Calculated properties

At the DD-RSH-CAM level, a tantalum interstitial (Ta$_{i}$) in HfSiO$_{4}$ (I4$_{1}$/amd) (remark: this charge state isn't settled) shows a nearest-neighbour Ta–O distance, charge state +5 of 1.78 Å, a nearest-neighbour Ta–O distance, charge state +4 of 1.94 Å, a nearest-neighbour Ta–O distance, charge state +3 of 2.05 Å, a nearest-neighbour Ta–O distance, charge state +2 of 2.07 Å, a nearest-neighbour Ta–O distance, charge state +1 of 2.13 Å and a nearest-neighbour Ta–O distance, charge state 0 of 2.19 Å. According to HSE, a tantalum interstitial (Ta$_{i}$) in alpha-NbO$_{2}$ (I4$_{1}$/a) (remark: this charge state isn't settled) has a nearest-neighbour Ta–O distance, charge state +3 of 2.11 Å and a nearest-neighbour Ta–O distance, charge state +1 of 2.11 Å. According to HSE, a tantalum interstitial (Ta$_{i}$) in wurtzite BeO (P6$_{3}$mc) (remark: the guest may have taken a host atom's site) has a nearest-neighbour Ta–O distance, charge state +4 of 1.86 Å, a nearest-neighbour Ta–O distance, charge state +3 of 1.90 Å and a nearest-neighbour Ta–O distance, charge state +1 of 1.96 Å. According to HSE, a tantalum interstitial (Ta$_{i}$) in cubic La$_{2}$O$_{3}$ has a nearest-neighbour Ta–O distance, charge state +5 of 1.99 Å, a nearest-neighbour Ta–O distance, charge state +4 of 1.99 Å, a nearest-neighbour Ta–O distance, charge state +3 of 2.13 Å, a nearest-neighbour Ta–O distance, charge state +2 of 2.24 Å, a nearest-neighbour Ta–O distance, charge state +1 of 2.26 Å and a nearest-neighbour Ta–O distance, charge state 0 of 2.32 Å.